{"formula": "tetragonal HgZnTe2", "sg": "P-4m2", "case": "point defect Nd_Hg", "xc": "r2SCAN+rVV10 with HSE06 band edges", "remark": "4f levels left out", "(0/+) thermodynamic transition level above the valence band edge [eV]": 0.96, "(0/+) thermodynamic transition level below the conduction band edge [eV]": 0.00}
{"formula": "cubic Ba2PtZrO6", "sg": "Fm-3m", "case": "point defect F_O", "xc": "r2SCAN with HSE06 band edges", "(0/+) thermodynamic transition level above the valence band edge [eV]": 2.13, "(0/+) thermodynamic transition level below the conduction band edge [eV]": 1.18, "(-/0) thermodynamic transition level above the valence band edge [eV]": 3.07, "(-/0) thermodynamic transition level below the conduction band edge [eV]": 0.24}
{"formula": "Hf4ZrC4", "sg": "I4/m", "case": "(101) surface, ending in Hf over C and Hf", "xc": "r2SCAN", "direction-averaged surface stress (tensile positive) [N/m]": 0.6}
{"formula": "monoclinic ZrO2", "sg": "P21/c", "case": "C on O's site next to Ta on Zr's site", "xc": "PBE0", "remark": "the host may rearrange around C_O–Ta_Zr(+7); C_O–Ta_Zr(+7) may not be converged; C_O(+6) may not be converged", "complex binding energy for (C_O–Ta_Zr)^••••••• formed from C_O^•••••• + Ta_Zr^• (energy cost of separating the pair) [eV]": -1.01}
{"formula": "orthorhombic Sr3Ag2Zn9", "sg": "Immm", "case": "point defect V_Sr^×, 2a site (0, 0, 0), Sr-rich conditions", "xc": "r2SCAN", "formation energy E_f [eV]": 2.18}
{"formula": "Hf2ON2", "sg": "I4/mmm", "case": "O vacancy", "xc": "r2SCAN with HSE06 band edges", "remark": "further charges may be stable", "(0/+) thermodynamic transition level above the valence band edge [eV]": 1.60, "(0/+) thermodynamic transition level below the conduction band edge [eV]": 1.43}
{"formula": "CoNbO4", "sg": "C2/m", "case": "O vacancy, site 4i at 0.26 0 0.64", "xc": "r2SCAN with HSE06 band edges", "remark": "further charges may be stable", "free-to-bound emission linewidth at room temperature (hole capture in charge state 0) [eV]": 0.38}
{"formula": "orthorhombic Tb3Tl5", "sg": "Cmcm", "case": "(111) facet, Tl-terminated, with Tl and Tb beneath", "xc": "r2SCAN", "electron work function [eV]": 3.92}
{"formula": "YFe2Si2", "sg": "I4/mmm", "case": "(001) surface, ending in half a plane of Y over Si", "xc": "r2SCAN", "electron work function [eV]": 2.49}
{"formula": "heidornite (Na2Ca3B5O8(SO4)2(OH)2Cl)", "case": "point defect V_Ca, Wyckoff position 4e at (0, 0.39, 0.25)", "xc": "HSE06", "(-/+) thermodynamic transition level above the valence band edge [eV]": 1.04, "(-/+) thermodynamic transition level below the conduction band edge [eV]": 6.47, "(2-/-) thermodynamic transition level above the valence band edge [eV]": 1.52, "(2-/-) thermodynamic transition level below the conduction band edge [eV]": 5.99}
{"formula": "diamond-cubic elemental silicon", "case": "interstitial Co diffusion, singly positive, unpaired electrons: 2", "xc": "CCSD(T) embedded in RPA+", "remark": "The program warned of embedding_open_shell_cut", "barrier to long-range migration in 3D [eV]": 0.62}
{"formula": "CmTeI", "sg": "Pmmn", "xc": "r2SCAN+rVV10", "exfoliation energy [meV Å⁻²]": 13.5, "exfoliation energy E_exf [meV atom⁻¹]": 62, "depth of the monolayer valence band maximum below the vacuum level [eV]": 6.01}